DFT results

The H_i–C_Si complex in 4H-silicon carbide (P6_3mc) (in its lowest form at each charge) was studied in HSE06 (remark: not checked against measurements), where its lowest principal value of the elastic dipole (positive if it expands the crystal) (charge 0) equals -13.0 eV, its middle principal value of the elastic dipole (positive if it expands the crystal) (charge 0) equals -10.9 eV and its highest principal value of the elastic dipole (positive if it expands the crystal) (charge 0) equals 11.5 eV.
Within DD-r²SCAN, the S_O defect in monoclinic hafnium oxide (P2_1/c) (in its lowest form at each charge) (remark: the supercell may bias an open shell's anisotropy; not checked against measurements) is found to have a lowest principal value of the elastic dipole (positive if it expands the crystal) (charge -1, Fermi level at the valence band top) of 2.7 eV, a middle principal value of the elastic dipole (positive if it expands the crystal) (charge -1, Fermi level at the valence band top) of 12.1 eV and a highest principal value of the elastic dipole (positive if it expands the crystal) (charge -1, Fermi level at the valence band top) of 22.3 eV.